According to optB88-vdW, TaMo₃S₆Se₂ (No. 187) has a DOS within ~0.4 eV of EF of 0.204 states/eV per atom.

At the DFT-PBEsol level, a Mo-for-Ti substitution (site 2 of 3) in Ti₄Pt₃ (No. 148) (1 in 16) shows a DOS within ~0.4 eV of EF of 0.930 states/eV per atom.